Calculated properties

| crystal | theory | remark | result |
|---|---|---|---|
| reaction Ta(N(CH3)2)2* → Ta(CH3NCH2)(N(CH3)2)* + H* on Al-terminated Al3Ta(110) | optB88-vdW//rev-vdW-DF2 | the same calculation in rev-vdW-DF2 missed its lab check; the barrier may be too low, as DFT didn't follow the whole path | E_a from the adsorbed reactant 0.36 eV |
| H-transfer step from adsorbed CH2CH2I to the Mo(110) surface, CH2CH2I* → CH2CHI* + H* | rev-vdW-DF2 | this method missed its lab check; the path may rise further; only an estimate, as no saddle converged; a reactant or product has no intact minimum | E_a from the adsorbed reactant 0.12 eV |
| reaction cyclo[C(C(C)2)CHCHC(CH2)CHCH]* → cyclo[C(CC)CHCHC(CH2)CHCH]* + C* on Ru(0001) | rev-vdW-DF2 | this method missed its lab check | E_a from the adsorbed reactant 1.06 eV |
| *MoO2Cl2 → *MoOCl2 + *O on Mo3Si(110) (Si-terminated) | r²SCAN+rVV10//rev-vdW-DF2 | the same calculation in rev-vdW-DF2 missed its lab check; it probably has a faster way to split | E_a from the adsorbed reactant 0.72 eV; energy of the activated complex relative to the reactant in the gas phase -2.47 eV |